the aqueous cleavage of the Si-O bond of SiF3-OB(OH)2 (a cluster model of borosilicate glass) by HF2⁻, 3 further explicit waters, etchant at 1 mol/L, a second alternative to the lowest path found, associative path | LC-ωPBE-D3(BJ)/SMD//B3LYP-D4 (remark: this method missed its lab check; rough, as a constrained structure stands in for a saddle) | effective activation Gibbs energy at 25 °C (maximum rise above the lowest preceding minimum, reactants included) 23.7 kJ mol⁻¹
the gas-phase reaction Si(NMe2)3(OCH2CF3) → Si(NMe2)3 + OCH2CF3 | r²SCAN-D4//PBE0-D3(BJ) (remark: not checked against measurements) | ΔH_diss(298 K) of the bond 480.7 kJ mol⁻¹
InGaZnO₄ with an amorphous structure, In atom (bonded to 4 O and 1 H; to 5 O without the defect; 1.96 Å from the defect) at interstitial H (charge -1; as H on metal; nearest metals Zn at 1.6 Å, In at 2.0 Å, Zn at 2.5 Å, Zn at 2.5 Å and Ga at 3.0 Å) | r2SCAN (remark: not checked against measurements; a learned potential made the glass; usually not the lowest form at this charge; without the cell's charged background, about 0.2 eV higher per unit of positive charge; with the core hole its sign may differ) | initial-state contribution to the In 1s binding energy shift from the average over In atoms in the defect-free film -0.53 eV | ΔE_B(In 1s, initial state) with respect to the same site in the defect-free cell -0.07 eV
9-cation-layer free-standing (100) slab of NaCl-type MgO (Fm-3m), clean surface | r²SCAN+rVV10 (remark: this method missed its lab check) | (d_1,2 − d_bulk)/d_bulk for cation planes numbered from the surface (mean over both sides of the slab) -1.1 % | (d_2,3 − d_bulk)/d_bulk for cation planes numbered from the surface (mean over both sides of the slab) 0.2 % | (d_3,4 − d_bulk)/d_bulk for cation planes numbered from the surface (mean over both sides of the slab) 0.0 % | (d_4,5 − d_bulk)/d_bulk for cation planes numbered from the surface (mean over both sides of the slab) 0.0 %
rhodium aluminide (RhAl) in Pm3̄m, Ni at the Al position (NiAl) | PBEsol (remark: it's magnetic in only some functionals) | Ni defect site moment along the supercell's total magnetic moment 0.00 μB
gas-phase ion-pair formation e⁻ + Ga(tBu)2 → Ga(tBu)⁺ + tBu⁻ + e⁻ | r²SCAN-D4//ωB97X-D3(BJ) (remark: not checked against measurements) | thermochemical onset at 0 K 7.83 eV
α-cristobalite SiO2(101) with 4.9 single silanols per nm², reaction O-AlMe2* + N2O → O-AlMe(OMe)* + N2 (oxidant's insertion; following O-H* + AlMe3 → O-AlMe2* + CH4; the grafted Al is bonded to one O and one OH of the surface), 1.63 nm² cell | ωB97M-V//r²SCAN+rVV10 (remark: not checked against measurements) | E_ads before reaction (negative = bound) -0.33 eV | reaction energy ΔE, separated reactants → separated products -4.12 eV | reaction energy excluding product desorption (separated reactants to adsorbed products) -4.26 eV | ΔE_des of the gaseous product 0.14 eV
aqueous-phase Si–Br scission of SiH₃-Br by the HF₂⁻ ion, 1 M etchant, 3 more waters treated explicitly, associative channel | DLPNO-CCSD(T)/CBS//B3LYP-D4 plus ωB97M-V/SMD solvation (remark: this method missed its lab check; rough, as its top isn't a saddle) | effective activation Gibbs energy at 25 °C (maximum rise above the lowest preceding minimum, reactants included) 30.5 kJ mol⁻¹ | decadic logarithm of the Eyring–Polanyi rate per bond in s⁻¹ at 25 °C with etchant at 1 mol dm⁻³ 7.5